Computed values

At the r²SCAN+rVV10 level, BaO(100) on CaS(100), fit 2 shows a work per unit area to separate the interface into two free surfaces of 0.427 J/m2, a smallest cross-interface atomic separation of 2.26 angstrom and an interface dipole potential step ΔV of -0.873 eV.
At the r²SCAN+rVV10 with HSE06 band edges level, the BeO(10-10)/LiBr(100) interface shows a valence band offset (BeO relative to LiBr) of -1.98 eV and a conduction band offset (BeO relative to LiBr) of 1.48 eV.
According to r²SCAN+rVV10, Fm-3m NaCl(100) on Fm-3m RbF(100) has a work per unit area to separate the interface into two free surfaces of 0.385 J/m2, a smallest cross-interface atomic separation of 2.66 angstrom and an interface dipole potential step ΔV of 1.68 eV.
According to r²SCAN+rVV10, P63mc GaN(11-20) on Pnma MoO3(100) has a work per unit area to separate the interface into two free surfaces of 0.814 J/m2, a smallest cross-interface atomic separation of 2.00 angstrom and an interface dipole potential step ΔV of -0.604 eV.
According to r2SCAN, the (110) surface of MgPd2 in I4/mmm has a surface formation energy of 1.33 J/m2.
At the r²SCAN+rVV10 level, Im-3m Li(100) on Fm-3m YP(100) shows a work per unit area to separate the interface into two free surfaces of 1.08 J/m2, a smallest cross-interface atomic separation of 2.33 angstrom and a contact potential difference Φ(Li) − Φ(YP) of -1.03 eV.
At the r²SCAN+rVV10 level, Ni(001) on top of SrSnO3(001) (orthorhombic perovskite structure) (remark: this method failed a lab check: a work of adhesion's change between two substrates) shows a reversible work per unit area to separate the interface into two free surfaces of 2.24 J/m2, an adhesion energy W_ad (capped at twice the metal's surface energy) of 2.24 J/m2 and an angle of contact of 103 deg.
At the r²SCAN+rVV10 level, GaAs(100) on Cu2ZnSnSe4(001), fit 2 shows a work per unit area to separate the interface into two free surfaces of 1.48 J/m2, a smallest cross-interface atomic separation of 2.33 angstrom and an interface dipole potential step ΔV of 0.284 eV.
According to r²SCAN+rVV10, V2AlC(0001) on Ti3O(0001) has a work per unit area to separate the interface into two free surfaces of 4.97 J/m2, a smallest cross-interface atomic separation of 2.74 angstrom and a contact potential difference Φ(V2AlC) − Φ(Ti3O) of 0.135 eV.
According to r²SCAN+rVV10, I41/amd TiO2(101) on Cmm2 V2MoO8(010), fit 2 has a work per unit area to separate the interface into two free surfaces of 1.01 J/m2, a smallest cross-interface atomic separation of 1.91 angstrom and an interface dipole potential step ΔV of -0.728 eV.
At the r²SCAN+rVV10 level, Cu(100) on tetragonal HfO2(001) shows a smallest cross-interface atomic separation of 1.98 angstrom and an interface dipole potential step ΔV of 0.287 eV.
At the a dielectric-dependent hybrid + SOC level, β-Al0.5In0.25Ga1.25O3/β-Al0.5Ga1.5O3 on β-Ga2O3(010) (remark: this method failed a lab check: barrier for holes) shows a valence band offset (β-Al0.5In0.25Ga1.25O3 relative to β-Al0.5Ga1.5O3) of 0.0342 eV.
According to r2SCAN, V5B6 in Pmma has a modulus of rigidity (G) of 250 GPa and an elastic modulus (E) of 582 GPa.
According to r²SCAN+rVV10, BaZrO3(100) on Ba2MgWO6(100) has a work per unit area to separate the interface into two free surfaces of 2.69 J/m2, a smallest cross-interface atomic separation of 2.04 angstrom and an interface dipole potential step ΔV of 1.84 eV.
At the HSE06 + SOC level, ZnSe/Zn0.25Cd0.75S on GaAs(001) shows a conduction band offset (Zn0.25Cd0.75S relative to ZnSe) of -0.632 eV, a valence band offset (ZnSe relative to Zn0.25Cd0.75S) of 0.602 eV, a calculated band gap of ZnSe of 2.32 eV and a calculated band gap of Zn0.25Cd0.75S of 2.29 eV.
According to r²SCAN+rVV10, ZnTe(110) on InGaSb2(112) [zincblende (110)] has a work per unit area to separate the interface into two free surfaces of 0.984 J/m2, a smallest cross-interface atomic separation of 2.61 angstrom and an interface dipole potential step ΔV of 0.129 eV.